Formula; Space group; System; Theory; Remark; Theoretical energy gap [eV]; measured
orthorhombic VIr; -; -; HSE; -; 0.00; -
Hf-Zn-In-Pb compound Hf6Zn4InPb; #139; -; HSE; -; 0.00; -
Hf5VRu4; P4/mmm; (110) surface, 6.8 Å film; HSE; -; 0.00; -
SnGeSi5C; #82; -; LAK; -; 1.09; -
Ru-Co-Ni compound RuCo2Ni; #160; (11-20)-oriented surface, d_slab = 7.6 Å; HSE; -; 0.00; -
Rh-Pt-Al compound RhPtAl2; #123; -; HSE; -; 0.00; -
Ni5SnAs2; Immm; (001) surface, 16.7 Å film; GGA-PBEsol; -; 0.00; -
Sr-Ca-Ni compound SrCaNi3; #156; (11-20)-oriented surface, d_slab = 4.0 Å; GGA-PBEsol; -; 0.00; -
Pd3B (palladium boride); #182; -; HSE; -; 0.00; Pd3B (Pnma): band gap = 0 eV (metallic, no gap)
VNi3; P63/mmc; -; GGA-PBEsol; -; 0.00; -
Ag2SbS3; #44; (100)-oriented surface, d_slab = 9.2 Å; HSE; -; 1.95; -
Ga4PSb3; Cm; -; v2-sregTM; -; 0.00; -
beryllium diphosphide; #92; -; HSEsol; -; 2.01; -
Ba-Sr compound Ba3Sr; #12; (100)-oriented surface, d_slab = 12.2 Å; r²SCAN; -; 0.00; -
potassium hexafluoroiridate(V); #166; (11-20)-oriented surface, d_slab = 11.4 Å; r²SCAN+rVV10; -; 0.15; -
Zr-Co-Cu compound Zr3Co2Cu3; #189; (10-10)-oriented surface, d_slab = 11.3 Å; HSE; -; 0.00; -
BeZn2S3 (beryllium zinc sulfide); #44; (010)-oriented surface, d_slab = 5.5 Å; GGA-PBEsol; -; 2.34; -
La2GaTe (lanthanum gallium telluride); #63; (001)-oriented surface, d_slab = 13.1 Å; mBEEF; -; 0.00; -
SnGe4Si; #8; -; HSE; -; 0.70; -
Sc3SiSe; -; (100)-oriented slab, thickness ≈ 15 Å, indices referred to the ordered cell; GGA-PBEsol; -; 0.00; -
Zr3S2TeSe3; #1; -; rev-vdW-DF2; doubtful: the gap is so narrow that the bands may be crossed or inverted; 0.10; -
Sr4PbSe5 (strontium lead selenide); #87; -; HSE; -; 2.74; -
La4Co3NiO10 (lanthanum cobalt nickel oxide); #2; -; r²SCAN; -; 0.80; -
TiVO4 (titanium vanadium oxide); #20; (110)-oriented surface, d_slab = 13.8 Å; WC; -; 0.00; -